First-principles data

amorphous InGaZnO4, Zn atom (bonded to 4 O; 3.17 Å from the defect) at an O vacancy holding two H (charge 0; as two H on metals; the missing O was bonded to 2 In and 1 Zn; nearest metals In at 2.0 Å, In at 2.4 Å, Zn at 3.2 Å, Ga at 3.3 Å and Ga at 3.6 Å) / LAK on r²SCAN geometries (remark: such values missed their lab check; a learned potential made the glass) / ⁶⁷Zn quadrupolar coupling constant C_Q: 36.2 MHz